First-principles data

With r2SCAN+U, we obtain for chromium vanadium oxide (Cr2V3O6) in C2/m a density of 5.26 g/cm³ and an energy above competing phases of 67 meV/atom. Calculations on ZnCuBS3 in Cc with HSEsol yield a formation energy of -0.63 eV/atom. With HSE06 hybrid DFT, we obtain for 2H-SiC in P6_3mc a calculated least direct gap of 5.06 eV. When SiC (3C, F-43m) is measured, the smallest direct gap is 6.0 eV (298 K). Calculations on sodium manganese arsenide (NaMnAs) in P4/nmm with GGA-PBE yield a net magnetic moment of 0.00 μB/atom. With r2SCAN meta-GGA, we obtain for Y2NiPt intermetallic in Pmc2_1 a net magnetic moment of 0.00 μB/atom. With r2SCAN meta-GGA, we obtain for BaYb2Lu2O6 in Cmcm a formation energy of -3.39 eV/atom. Calculations on WFe2 intermetallic in P6_3/mmc with r2SCAN meta-GGA yield a density of 12.68 g/cm³, an energy above competing phases of 133 meV/atom, a cohesive energy of 5.63 eV/atom and a states at Fermi level of 0.66 per eV per atom. Calculations on CaEu2(BO3)2 in R-3m with r2SCAN meta-GGA yield a formation energy of -3.04 eV/atom. With r2SCAN meta-GGA, we obtain for chromium thorium telluride (CrThTe3) in Pnma a net magnetic moment of 0.80 μB/atom. Calculations on tin phosphide (Sn4P3) in R-3m with r2SCAN meta-GGA yield a net magnetic moment of 0.00 μB/atom. Calculations on potassium vanadium bromide (KVBr3) in Pnma with r2SCAN meta-GGA yield a formation energy of -1.58 eV/atom. Calculations on barium platinum boride (BaPt4B4) in I4/m with r2SCAN meta-GGA yield a formation energy of -0.46 eV/atom. With r2SCAN meta-GGA, we obtain for L12 CdPt3 a volume of 16.0 Å³/atom. Calculations on rubidium tantalum fluoride (RbTaF6) in R-3m with GGA-PBE yield a volume of 18.7 Å³/atom. Calculations on Al4SiP2S in I-42m with HSE06+D3 yield a volume of 20.4 Å³/atom. With r2SCAN meta-GGA, we obtain for scandium aluminum fluoride (ScAlF6) in Fm-3m a formation energy of -4.07 eV/atom. With r2SCAN+rVV10, we obtain for gallium aluminum telluride (Ga2AlTe3) in C2/m a density of 4.93 g/cm³, an energy above competing phases of -4 meV/atom and a cohesive energy of 3.32 eV/atom. Calculations on calcium chloride (Ca2Cl3) in P6_3mc with r2SCAN+rVV10 yield a net magnetic moment of 0.00 μB/atom. With r2SCAN meta-GGA, we obtain for KHgZn intermetallic in Pnma a volume of 27.3 Å³/atom. With r2SCAN meta-GGA, we obtain for copper titanium oxide (Cu3TiO4) in Pnnm a density of 5.37 g/cm³ and a cohesive energy of 5.06 eV/atom. With r2SCAN meta-GGA, we obtain for NaIr4Ga2 intermetallic in P4_2/mnm a formation energy of -0.15 eV/atom. With r2SCAN+rVV10, we obtain for cesium potassium bromide (CsK4Br5) in Immm a bulk modulus of 16 GPa, a shear modulus of 8 GPa and a Young's modulus of 21 GPa. With an optimally tuned hybrid with spin-orbit coupling, we obtain for CsBiF6 in R-3 a calculated band gap of 7.99 eV. Calculations on Lu3PbC in Pm-3m with r2SCAN meta-GGA yield a shear modulus of 71.2 GPa and a Young's modulus of 170 GPa. With r2SCAN meta-GGA, we obtain for lithium iridium phosphide (Li2IrP) in P6_3/mmc a bulk modulus of 78 GPa. With HSE06 hybrid DFT, we obtain for lithium copper sulfide (Li3CuS2) in Pn-3m a calculated band gap of 2.71 eV. Calculations on KCr2SbO6 in P63/m with r2SCAN meta-GGA yield a largest atomic moment of 2.42 μB, a magnetisation of 0.00 T and a lead of parallel spins over the best other order of -0.6 meV per magnetic atom. Calculations on iron scandium oxide (Fe3ScO6) in Pna2_1 with r2SCAN meta-GGA yield a largest atomic moment of 3.73 μB, a magnetisation of 0.00 T and a lead of parallel spins over the best other order of -299.5 meV per magnetic atom. Calculations on CdBiSe2Br in C2/m with r2SCAN+rVV10 yield a net magnetic moment of 0.00 μB/atom. Calculations on LiPd4Cd3 intermetallic in P4/mmm (no spin) with r2SCAN meta-GGA yield a density of 10.00 g/cm³, a cohesive energy of 3.10 eV/atom and a states at Fermi level of 0.253 per eV per atom. With GGA-PBE, we obtain for Sm2Pt2Pb intermetallic in P4/mbm a density of 12.46 g/cm³, an energy above competing phases of -21 meV/atom and a states at Fermi level of 0.51 per eV per atom. With r2SCAN+rVV10, we obtain for potassium lithium sulfide (K2Li4S3) in I4/mmm a density of 1.95 g/cm³, an energy above competing phases of 11 meV/atom and a cohesive energy of 3.40 eV/atom.